When the (001) surface of La2ZrS5 in Pnma is calculated with r2SCAN, the ionization potential is 6.17 eV.